According to hybrid DFT (HSE06), orthorhombic Pd3Co2 in Cmmm, #65 (spins 120° spiral) has a computed electronic band gap of 0.00 eV.
According to hybrid DFT (HSE06), orthorhombic Si2CN4 in Aea2, #41 (-1.5% biaxial strain in the (010) plane) has a computed electronic band gap of 5.82 eV.